Calculated properties

Formula & Symmetry & Case & Method & Remark & max. site magnetic moment [Bohr magnetons] & Algebraically smallest magnetic moment on any atom (largest moment defined as positive) [Bohr magnetons] & sum of local magnetic moments per 56-atom cell [Bohr magnetons] \\
\hline
CoSi & P2₁3 & free-standing (111) slab, 1.77 nm thick,, Co-terminated upper face with the next Si layer 0.71 Å below the cut, dissimilar lower face, 28 atomic layers & DFT (r2SCAN) & magnetic here, unlike the bulk, perhaps spuriously; functionals differ widely on its moments & 0.85 & -0.50 & 6.36 \\